Simulation summary

## Pd$_{2}$GeAs (space group Pmc2$_{1}$)
DFT (r2SCAN) results
mean Bader basin volume (Pd): 16.7 Å³
mean Bader basin volume (Ge): 15.7 Å³
mean Bader basin volume (As): 17.5 Å³

## sodium neptunium zirconium sulfide Na$_{3}$Np$_{3}$ZrS$_{8}$ (space group R$\bar{3}$m)
DFT (r2SCAN) results
quadrupole coupling size (Zr): 2.50 MHz
highest NQR line (Zr): 0.749 MHz

## MgZnSn (space group P63mc)
DFT (r2SCAN) results
states at the Fermi level per eV per atom of its element (Zn 3d): 0.009
states at the Fermi level per eV per atom of its element (Sn 5s): 0.040
states at the Fermi level per eV per atom of its element (Sn 5p): 0.26

## C$_{6}$H$_{12}$O$_{2}$ (space group P$\bar{1}$)
r2SCAN+rVV10 results
energy above hull: 97 meV/atom
cohesive energy: 4.35 eV/atom
density: 1.19 g/cm³

## dysprosium chromium germanide DyCr$_{2}$Ge$_{2}$ (space group I4/mmm)
DFT (r2SCAN) results
mean Bader charge (Dy): 1.58 e
mean Bader charge (Cr): 0.48 e
mean Bader charge (Ge): -1.27 e

## Pd3AgSb8 (space group R-3)
DFT (r2SCAN) results
interband ε2 (3 eV): 17
interband ε2 (5 eV): 4.5

## intermetallic CaCuBi (space group P6$_{3}$/mmc)
r2SCAN+rVV10 results
volume: 24.4 Å³ per atom

## VNiPd (space group Imm2)
DFT (r2SCAN) results
bulk modulus: 204 GPa

## YFe2B2 (space group P-1)
DFT (r2SCAN) results
net magnetic moment: 0.00 μB per atom

## barium hafnium nitride Ba$_{4}$HfN$_{4}$ (space group P$\bar{1}$)
DFT (r2SCAN) results
mean Bader charge (Ba): 1.31 e
mean Bader charge (Hf): 2.13 e
mean Bader charge (N): -1.84 e

## thallium palladium protactinium selenide TlPdPaSe$_{3}$ (space group Cmcm)
r2SCAN+rVV10 results
field gradient Vzz (Tl): -6.23 ×10²¹ V/m²
field gradient's asymmetry (Tl): 0.37

## Rb3OI (space group P63/mmc)
r2SCAN+SOC results
r2SCAN gap with the coupling: 1.16 eV

## LaY5Sb6 (space group C2/m)
r2SCAN+rVV10 results
remark: metallic, and in good metals electrons carry most of the heat
bulk over shear modulus: 1.64
longitudinal sound speed: 4.40 km/s
transverse sound speed: 2.55 km/s
mean sound speed: 2.83 km/s
Debye temperature: 270 K
minimum lattice thermal conductivity: 0.54 W/(m K)

## Sr2NiCu3 (space group Fmmm)
DFT (r2SCAN) results
colour CIELAB (L*): 76
colour CIELAB (a*): 1
colour CIELAB (b*): -3
colour CIELAB (C*): 3

## intermetallic La$_{2}$RhIn (space group Pnma)
DFT (r2SCAN) results
interband ε2 (0.5 eV): 69
interband ε2 (0.75 eV): 46
interband ε2 (1 eV): 31
interband ε2 (1.25 eV): 21
interband ε2 (1.5 eV): 18
interband ε2 (2 eV): 16

## Mg4Sc3S8 (space group C2/m)
DFT (r2SCAN) results
absorption of a small sphere in water (400 to 700 nm): 1.2 μm²/μm³
absorption of a small sphere in water (700 to 1350 nm): 5.0 μm²/μm³

## barium holmium palladium oxide BaHo$_{2}$PdO$_{5}$ (space group P4/mbm)
DFT (r2SCAN) results
shear modulus: 72.9 GPa
Young's modulus: 189 GPa
Poisson ratio: 0.29
density: 8.84 g/cm³
hydrostatic bulk modulus: 152 GPa
universal anisotropy index: 0.31

## rubidium yttrium plutonium selenide Rb$_{4}$Y$_{3}$PuSe$_{8}$ (space group R$\bar{3}$m)
r2SCAN+rVV10 results
formation energy: -1.99 eV per atom

## yttrium iridium selenide Y$_{7}$Ir$_{2}$Se$_{2}$ (space group Imm2)
DFT (r2SCAN) results
wavelength (dip in reflectance): 490 nm
reflectance (dip in reflectance): 34 %

## lanthanum silver selenide La$_{2}$AgSe (space group Cmcm)
r2SCAN+rVV10 results
resistivity times mean free path along worst axis: 76.2 ×10⁻¹⁶ Ω m²

## copper mercury nickel fluoride CuHgNiF$_{6}$ (space group P4$_{2}$nm)
r2SCAN+U results
other spins edge below the valence band top: 0.26 eV
other spins edge above the conduction band bottom: 0.24 eV

## Hf2NbBi (space group P4/mmm)
DFT (r2SCAN) results
permittivity at 633 nm (ε1): 6.3
permittivity at 633 nm (ε2): 23

## nickel cobalt selenide Ni$_{2}$CoSe$_{2}$ (space group Ibam)
DFT (r2SCAN) results
nearest neighbours (Co–Se): 2.30 Å
nearest neighbours (Ni–Se): 2.30 Å

## beta-YF3-type GdF$_{3}$
r2SCAN shifted to the HSE06 gap results
refractive index at long wavelengths: 1.57
electronic permittivity: 2.46
refractive index at 589 nm: 1.58
birefringence at long wavelengths: 0.029
birefringence at 589 nm: 0.030
Abbe number: 120
experiment: refractive index 1.565 (at 589 nm, least principal value)